First-principles data

Ca₂Ti₂O₅Se₂ [C2/m] by r2SCAN with spin–orbit coupling -> spin splitting ΔE_VB 0.00 meV, coefficient α of the SOC-induced valence-band spin splitting 0.00 eV Å, magnitude of the conduction-band spin splitting 0.00 meV, spin-splitting coefficient α for conduction electrons 0.00 eV Å